First-principles data

1. HfO2 (Pca21), Al on Hf's site next to Ta on Hf's site, charge -1, spin 1/2, about C1 symmetry, nucleus: O with 1 Al at 2.04 Å, 2 Hf at 2.15 to 2.28 Å and 1 Ta at 2.26 Å, 2.26 Å from the atom with the most spin: HSE06 (remark: the electron may be partly the host's own) ¹⁷O isotropic hyperfine coupling constant -0.51 MHz, anisotropic ¹⁷O hyperfine coupling constant b (A∥ = a + 2b) -4.05 MHz, ¹⁷O CQ -1.34 MHz, quadrupole asymmetry parameter 0.29, atomic spin population (Voronoi partitioning) 0.036 electrons, net p-electron spin within the atom's projector augmented-wave sphere 0.010 electrons
2. sapphire (alumina), (Hf_{Al}–La_{Al}) defect complex, charge +2, spin 1/2, about C1 symmetry, nucleus: O with 4 Al at 1.85 to 1.97 Å, 2.58 Å from the atom with the most spin: HSE06 ¹⁷O isotropic hyperfine coupling constant -3.46 MHz, anisotropic ¹⁷O hyperfine coupling constant b (A∥ = a + 2b) -4.78 MHz, ¹⁷O CQ 2.14 MHz, quadrupole asymmetry parameter 0.54, atomic spin population (Voronoi partitioning) 0.025 electrons, PAW-sphere s spin population of the atom 0.001 electrons